Computed values

ordered Mg₀.₅Zn₀.₅O(112̄0) in R3̄m, No. 166, 7.5 Å slab by DFT-PBEsol -> surface energy σ 1.92 J/m2
Cl2 F2 Mn1 Zn1(100) in Cmmm, No. 65, 6.8 Å slab by PET-OMat-S (machine-learned potential) -> surface energy σ 0.19 J/m2